Calculated properties

Crystal  Symmetry  System  Theory  Remark  Result
polar orthorhombic (Pca21) ZrO2 with La on 6.25% of the cation sites and Ta on 6.25% of the cation sites  -  (001) film at 0% biaxial strain, one quasi-random Zr28La2Ta2O64 cell, single domain, axis 1 the long one and 3 along the polarization as counted from fluorite  r2SCAN+rVV10  not checked against measurements  piezoelectric constant e33 -1.89 C/m²; piezoelectric constant e31 -1.95 C/m²; piezoelectric constant e32 -1.85 C/m²; piezoelectric constant e15 -0.27 C/m²; piezoelectric constant e24 0.78 C/m²
amorphous oxide of In and Zn in the atomic ratio 5:1  -  In atom (neighbours O at 2.12, 2.13, 2.16, 2.23, 2.28 and 2.28 Å; nearest metal In at 2.97 Å), non-defective cell, melt-quench realization 2  HSE06 ΔSCF on r2SCAN geometries  not checked against measurements; a learned potential made the glass  core-level In 3d binding-energy shift (relative to its element's mean in the defect-free film) -0.02 eV
polar Pca2₁ Hf0.5Zr0.5O2 containing La on 6.25% of cation sites together with compensating O-site vacancies on 1.56% of O sites  -  (111) film, -1% biaxial strain, one Hf15Zr15La2O63 SQS  DFT-r2SCAN  not checked against measurements  lattice constant a 5.271 Å; lattice constant b 5.063 Å; lattice constant c 5.117 Å
abstraction WF6(g) + CH3(g) → WF5(g) + CH3F(g)  -  -  ωB97X-D3(BJ)  -  reaction entropy at 298 K and 1 bar 49.4 J/(mol K); zero-point contribution to the reaction enthalpy 15.2 kJ/mol
Al in place of one Si atom in the top plane of the Ni/Si-terminated NiSi(010) surface  -  axes b < a < c  rev-vdW-DF2  -  height of Al above the clean surface's top atoms 0.12 Å; displacement of Al from the lattice site 0.19 Å; distance from Al to the nearest Ni 2.41 Å; distance from Al to the nearest Si 2.70 Å; Bader charge of Al 1.22 e; largest displacement of a host atom 0.09 Å
tetragonal Cu2SrSi2  I4/mmm, #139  -  RPBE  not checked against measurements  electron-phonon coupling constant λ 0.289; transport electron-phonon coupling constant λ_tr (along a) 0.301; transport electron-phonon coupling constant λ_tr (along c) 0.287; logarithmic average phonon energy ω_log 19.6 meV
one K atom on free-standing graphene with a divacancy  -  -  HSE06+rVV10 on r2SCAN+rVV10 geometries  not checked against measurements  barrier to pass through the sheet from where it lands 7.23 eV
reaction Mo(C6H6)* → Mo* + C6H6* on Mo/N-terminated β-Mo2N(001)  -  -  RPBE//rev-vdW-DF2  this method puts whole depositions too far uphill  reaction energy (each species adsorbed separately) 0.40 eV
stepped Si(001)-(2×1) with rebonded SB steps, H-terminated except at the reaction site  -  reaction SiHCl3(g) → SiHCl2* + Cl* (dissociative adsorption) at two neighbouring rebonded atoms at a step's foot (bare Si and bare Si), surface cell area 4.73 nm²  transition-state theory on r2SCAN+rVV10  this method missed its lab check on barriers; a barrierless path may exist; a lower path may exist  log10 of the rate constant of crossing the barrier in s⁻¹ (from the adsorbed state, 800 °C) 10.8; log10 of the rate constant of crossing the barrier in s⁻¹ (from the adsorbed state, 1000 °C) 11.1
monoclinic Pt6Si5  P2_1/m, #11  -  rev-vdW-DF2  -  highest phonon frequency, without LO-TO splitting 456 cm-1; zero-point energy 0.036 eV/atom; vibrational entropy at 298 K per mole of formula units 361.8 J/(mol K)
amorphous Al2O3 with 7.2 OH per nm²  -  reaction O-H* + MoOF4 → O-MoOF3* + HF at a full inhibitor layer of aniline (bound by aniline + OH* → C6H6N* + H2O; 4.5 per nm²), less one molecule per cell,, 1.11 nm² cell, gas at 10 Pa  transition-state theory on r2SCAN+rVV10  not checked against measurements; a higher saddle may lie on the way; one patch of a glass that a learned potential made; the slab has a lower form; with estimated vibrations  log10 of the prefactor of the reaction from the adsorbed state in s⁻¹ (400 °C) 13.2; log10 of the rate constant of the reaction from the adsorbed state in s⁻¹ (400 °C) 2.6
gas-phase reaction Rh(hfac)(CO)2 → Rh(CO)2 + hfac  -  hfac: hexafluoroacetylacetonato  CCSD(T)//PBE0-D3(BJ)  not checked against measurements  bond dissociation enthalpy at 298 K 444.7 kJ/mol
amorphous multicomponent oxide with In, Ga and Zn cations in a mole ratio of 3:1:1  -  O atom (bonded to 2 In and 2 Ga; 2.44 Å from the defect) at an O vacancy holding two H (charge 0; as two H on metals; the missing O was bonded to 1 In and 3 Zn; nearest metals Zn at 1.9 Å, Zn at 2.1 Å, In at 2.1 Å, Zn at 2.8 Å and Zn at 3.3 Å)  HSE06 on r2SCAN geometries  such values missed their lab check; a learned potential made the glass  quadrupole coupling C_Q of ¹⁷O 2.77 MHz
gas-phase reaction Zr(CH3O)(MeCp)2(CH3) → Zr(cyclo[C(CH2)CHCHCHCH])(MeCp)(CH3) + CH3OH  -  -  transition-state theory on r2SCAN-D4//PBE0-D3(BJ) with Lindemann falloff  the same calculation in ωB97M-V missed its lab check on main-group rates; the saddle lies below the separated products  log10 of the rate constant in s⁻¹ (300 °C, in 100 Pa of N2) -4.0
dissociative electron attachment to gas-phase SeO(OH) producing SeO⁻ and OH  -  -  CCSD(T)//ωB97X-D3(BJ)  not checked against measurements  thermochemical threshold energy at 0 K 1.17 eV
wurtzite-type GaN with yttrium substituted on 8.33% of the cation sites  -  film orientation (0001), +2% biaxial strain, single quasi-random Ga44Y4N48 supercell, mono-domain  DFT (LDA)  not checked against measurements  elastic constant C11 296 GPa; elastic constant C12 113 GPa; elastic constant C13 101 GPa; elastic constant C33 304 GPa; elastic constant C44 90 GPa